DFT results

When one impact of a neutral 5 eV H atom on amorphous Al2O3 with no surface termination (incidence along the surface normal, lateral distance 0.79 Å to the O atom 0.6 Å below the top and 0.88 Å to the Al atom 1.2 Å below the top, slab temperature 0 K) is calculated with r²SCAN molecular dynamics (remark: one trajectory, not a mean; a learned potential made the glass), the max. H depth relative to the highest host atom (positive below, negative above) is 0.34 Å, the nearest approach of the impinging particle to any aluminum atom is 1.20 Å, the nearest approach of the impinging particle to any oxygen atom is 0.95 Å, the max. recoil KE of any Al slab atom is 0.38 eV and the max. recoil KE of any O slab atom is 0.34 eV.